Simulation summary

Compound & Space group & Theory & E_form [eV/atom] \\
\hline
Ti₂₀Si₁₂C & #10 & r2SCAN & -0.8 \\
NbRh₄Pt₂ & #1 & r2SCAN & -0.3 \\
Lu₂TiO₅ & #62 & r2SCAN & -3.7 \\
NaBaPS₄ & #11 & r2SCAN+rVV10 & -1.3 \\